Computed values

Cu₂GaAlO₄ (copper gallium aluminum oxide) (#164), +3.6% biaxial strain in the (10-10) plane by optB86b-vdW -> computed min. direct gap 1.796 eV
beta-H₂CdO₂, +1% biaxial strain in the (0001) plane, other dimensions held by HSE06@PBE -> computed min. direct gap 3.682 eV
4H-silicon carbide, +0.5% biaxial strain in the (10-10) plane by DFT-PBE -> computed min. direct gap 3.319 eV [expt.: unstrained SiC (3C, F-43m): smallest direct gap 6.0 eV (298 K)]
TiO2 (P3121) by DFT-PBE -> computed min. direct gap 3.400 eV [expt.: TiO2 (anatase, I41/amd): smallest direct gap 3.5 eV]